DFT results

* Cu2YLaGe2 (space group P-3m1, no. 164): r²SCAN number of 5d electrons per lanthanum atom in filled states 2.1, DOS-weighted average of E − E_F over occupied La 5d states -2.51 eV, number of 4f electrons per lanthanum atom in filled states 0.2, DOS-weighted average of E − E_F over occupied La 4f states -1.75 eV, number of 4d electrons per yttrium atom in filled states 2.0, DOS-weighted average of E − E_F over occupied Y 4d states -2.77 eV
* SrAlBi (space group Pnma): r2SCAN+rVV10 number of 3p electrons per aluminum atom in filled states 2.2, number of 6s electrons per bismuth atom in filled states 1.7, DOS-weighted average of E − E_F over occupied Bi 6s states -11.18 eV, number of 6p electrons per bismuth atom in filled states 4.3, DOS-weighted average of E − E_F over occupied Bi 6p states -2.36 eV
* AlInCu2Se2S2 (space group C2, no. 5): r²SCAN number of 4p electrons per selenium atom in filled states 4.7, Se 4p-band center vs. VBM (occupied states) -3.59 eV, number of 3p electrons per sulfur atom in filled states 4.8, S 3p-band center vs. VBM (occupied states) -4.19 eV
* Ga3Cu4 (space group R-3, no. 148): r²SCAN number of 3d electrons per copper atom in filled states 9.7, DOS-weighted average of E − E_F over occupied Cu 3d states -3.98 eV, number of 4s electrons per gallium atom in filled states 1.2, DOS-weighted average of E − E_F over occupied Ga 4s states -7.34 eV, number of 4p electrons per gallium atom in filled states 2.6, DOS-weighted average of E − E_F over occupied Ga 4p states -4.59 eV
* AlAgP2O7 (space group P2_1/c, no. 14): r²SCAN number of 2p electrons per oxygen atom in filled states 5.1, O 2p-band center vs. VBM (occupied states) -3.89 eV
* Ag7As (space group Fm-3m, no. 225): r²SCAN number of 4d electrons per silver atom in filled states 9.9, DOS-weighted average of E − E_F over occupied Ag 4d states -4.77 eV, number of 4s electrons per arsenic atom in filled states 1.9, DOS-weighted average of E − E_F over occupied As 4s states -10.82 eV, number of 4p electrons per arsenic atom in filled states 3.9, DOS-weighted average of E − E_F over occupied As 4p states -3.63 eV
* CsICl4 (space group C2/c): r2SCAN+rVV10 number of 5p electrons per cesium atom in filled states 6.0, Cs 5p-band center vs. VBM (occupied states) -6.35 eV, number of 5p electrons per iodine atom in filled states 4.0, number of 3p electrons per chlorine atom in filled states 5.4, Cl 3p-band center vs. VBM (occupied states) -1.77 eV
* Be2MgTeO6 (space group C2/c, no. 15): r²SCAN number of 5s electrons per tellurium atom in filled states 0.7, Te 5s-band center vs. VBM (occupied states) -9.59 eV, number of 5p electrons per tellurium atom in filled states 1.3, Te 5p-band center vs. VBM (occupied states) -5.56 eV, number of 2p electrons per oxygen atom in filled states 5.1, O 2p-band center vs. VBM (occupied states) -2.75 eV
* MoBi2O6 (space group Pbca, no. 61): r²SCAN number of 6s electrons per bismuth atom in filled states 1.8, Bi 6s-band center vs. VBM (occupied states) -7.92 eV, number of 6p electrons per bismuth atom in filled states 1.3, Bi 6p-band center vs. VBM (occupied states) -3.33 eV, number of 4d electrons per molybdenum atom in filled states 3.3, Mo 4d-band center vs. VBM (occupied states) -4.38 eV
* Zn4LaCa (space group F-43m, no. 216): r²SCAN number of 5d electrons per lanthanum atom in filled states 3.3, DOS-weighted average of E − E_F over occupied La 5d states -1.75 eV, number of 4f electrons per lanthanum atom in filled states 0.2, DOS-weighted average of E − E_F over occupied La 4f states -0.93 eV, number of 3d electrons per zinc atom in filled states 10, DOS-weighted average of E − E_F over occupied Zn 3d states -7.22 eV
* ScZrCSe (space group P63mc): r²SCAN number of 3d electrons per scandium atom in filled states 1.8, DOS-weighted average of E − E_F over occupied Sc 3d states -2.83 eV, number of 4d electrons per zirconium atom in filled states 2.8, number of 2p electrons per carbon atom in filled states 3.4, DOS-weighted average of E − E_F over occupied C 2p states -2.81 eV, number of 4p electrons per selenium atom in filled states 4.7
* Na3Ag2Sn4 (space group C2/m): r²SCAN number of 4d electrons per silver atom in filled states 9.8, DOS-weighted average of E − E_F over occupied Ag 4d states -4.84 eV, number of 5s electrons per tin atom in filled states 1.5, DOS-weighted average of E − E_F over occupied Sn 5s states -7.34 eV, number of 5p electrons per tin atom in filled states 3.0, DOS-weighted average of E − E_F over occupied Sn 5p states -2.41 eV
* CH7F5N4Zr (space group Pnma, no. 62): r2SCAN+rVV10 number of 4d electrons per zirconium atom in filled states 1.5, Zr 4d-band center vs. VBM (occupied states) -4.80 eV, number of 2p electrons per carbon atom in filled states 1.8, C 2p-band center vs. VBM (occupied states) -5.84 eV, number of 2p electrons per nitrogen atom in filled states 4.0, N 2p-band center vs. VBM (occupied states) -4.53 eV
* β-LiAl (space group Fd-3m): r²SCAN number of 3p electrons per aluminum atom in filled states 2.7, DOS-weighted average of E − E_F over occupied Al 3p states -3.30 eV
* C5H12ClGaO (space group P2_1/c, no. 14): r2SCAN+rVV10 number of 2p electrons per carbon atom in filled states 3.2, C 2p-band center vs. VBM (occupied states) -3.52 eV, number of 2p electrons per oxygen atom in filled states 4.7, O 2p-band center vs. VBM (occupied states) -3.11 eV, number of 3p electrons per chlorine atom in filled states 5.5, Cl 3p-band center vs. VBM (occupied states) -1.27 eV
* RhLaBa2 (space group R3m, no. 160): r²SCAN number of 5p electrons per barium atom in filled states 6.0, DOS-weighted average of E − E_F over occupied Ba 5p states -14.30 eV, number of 5d electrons per lanthanum atom in filled states 2.1, DOS-weighted average of E − E_F over occupied La 5d states -1.78 eV, number of 4f electrons per lanthanum atom in filled states 0.2, DOS-weighted average of E − E_F over occupied La 4f states -2.11 eV
* AgAsSe2 (space group R-3, no. 148): r2SCAN+rVV10 number of 4d electrons per silver atom in filled states 9.8, Ag 4d-band center vs. VBM (occupied states) -3.43 eV, number of 4s electrons per arsenic atom in filled states 1.8, As 4s-band center vs. VBM (occupied states) -10.70 eV, number of 4p electrons per arsenic atom in filled states 2.9, number of 4p electrons per selenium atom in filled states 4.4
* Cu2Hf2Mg (space group P4/mbm, no. 127): r²SCAN number of 5d electrons per hafnium atom in filled states 3.3, DOS-weighted average of E − E_F over occupied Hf 5d states -2.04 eV, number of 3d electrons per copper atom in filled states 9.6, DOS-weighted average of E − E_F over occupied Cu 3d states -3.83 eV
* W4TiB6 (space group Cmmm, no. 65): r²SCAN number of 3d electrons per titanium atom in filled states 2.9, DOS-weighted average of E − E_F over occupied Ti 3d states -3.49 eV, number of 5d electrons per tungsten atom in filled states 4.9, DOS-weighted average of E − E_F over occupied W 5d states -4.30 eV, number of 2p electrons per boron atom in filled states 2.6, DOS-weighted average of E − E_F over occupied B 2p states -5.99 eV
* ZnHfCaSb3 (space group P2_1/m, no. 11): r2SCAN+rVV10 number of 5d electrons per hafnium atom in filled states 3.0, DOS-weighted average of E − E_F over occupied Hf 5d states -2.49 eV, number of 3d electrons per zinc atom in filled states 10, DOS-weighted average of E − E_F over occupied Zn 3d states -7.49 eV, number of 5s electrons per antimony atom in filled states 1.7, DOS-weighted average of E − E_F over occupied Sb 5s states -9.15 eV
* Lu4PuN5 (space group I4/mmm): r²SCAN number of 5d electrons per lutetium atom in filled states 1.5, DOS-weighted average of E − E_F over occupied Lu 5d states -3.27 eV, number of 4f electrons per lutetium atom in filled states 14, DOS-weighted average of E − E_F over occupied Lu 4f states -4.02 eV, number of 6d electrons per plutonium atom in filled states 1.7, DOS-weighted average of E − E_F over occupied Pu 6d states -3.40 eV
* CdCu2GeSe2S2 (space group C2, no. 5): r²SCAN number of 3d electrons per copper atom in filled states 9.8, Cu 3d-band center vs. VBM (occupied states) -1.87 eV, number of 4d electrons per cadmium atom in filled states 10, Cd 4d-band center vs. VBM (occupied states) -8.99 eV, number of 4s electrons per germanium atom in filled states 1.3, Ge 4s-band center vs. VBM (occupied states) -10.48 eV
* ThSc3Ru4 (space group R-3m): r²SCAN number of 4d electrons per ruthenium atom in filled states 7.4, DOS-weighted average of E − E_F over occupied Ru 4d states -2.12 eV
* ZnGaON (space group Pmc21): r²SCAN number of 2p electrons per oxygen atom in filled states 5.1, O 2p-band center vs. VBM (occupied states) -3.83 eV, number of 2p electrons per nitrogen atom in filled states 4.5, N 2p-band center vs. VBM (occupied states) -2.29 eV
* Hf2ZrNi2 (space group P4/mbm): r²SCAN number of 5d electrons per hafnium atom in filled states 3.1, DOS-weighted average of E − E_F over occupied Hf 5d states -2.22 eV, number of 4d electrons per zirconium atom in filled states 3.1, DOS-weighted average of E − E_F over occupied Zr 4d states -1.68 eV, number of 3d electrons per nickel atom in filled states 8.8, DOS-weighted average of E − E_F over occupied Ni 3d states -2.36 eV
* ZnAg5La6 (space group Immm, no. 71): r²SCAN number of 3d electrons per zinc atom in filled states 9.9, DOS-weighted average of E − E_F over occupied Zn 3d states -7.15 eV
* AlOs3Si2 (space group P4/mmm, no. 123): r²SCAN number of 5d electrons per osmium atom in filled states 7.3, DOS-weighted average of E − E_F over occupied Os 5d states -3.16 eV, number of 3p electrons per aluminum atom in filled states 2.1, DOS-weighted average of E − E_F over occupied Al 3p states -4.76 eV, number of 3p electrons per silicon atom in filled states 2.6, DOS-weighted average of E − E_F over occupied Si 3p states -5.45 eV
* AuYb4LiO8 (space group Cmmm, no. 65): r²SCAN number of 2p electrons per oxygen atom in filled states 4.9, O 2p-band center vs. VBM (occupied states) -2.59 eV
* GaInMgSc (space group Pmmm, no. 47): r²SCAN number of 4s electrons per gallium atom in filled states 1.3, DOS-weighted average of E − E_F over occupied Ga 4s states -6.26 eV, number of 4p electrons per gallium atom in filled states 2.6, DOS-weighted average of E − E_F over occupied Ga 4p states -2.68 eV
* NiMnAs2 (space group Pmn2_1, no. 31): r²SCAN number of 4p electrons per arsenic atom in filled states 3.8, DOS-weighted average of E − E_F over occupied As 4p states -4.01 eV
* IrCr5 (space group P4/mmm, no. 123): r²SCAN number of 3d electrons per chromium atom in filled states 5.0, DOS-weighted average of E − E_F over occupied Cr 3d states -2.63 eV, number of 5d electrons per iridium atom in filled states 8.0, DOS-weighted average of E − E_F over occupied Ir 5d states -3.49 eV
* NiMgY2 (space group P4/mmm, no. 123): r²SCAN number of 4d electrons per yttrium atom in filled states 2.3, DOS-weighted average of E − E_F over occupied Y 4d states -1.75 eV, number of 3d electrons per nickel atom in filled states 8.9, DOS-weighted average of E − E_F over occupied Ni 3d states -1.86 eV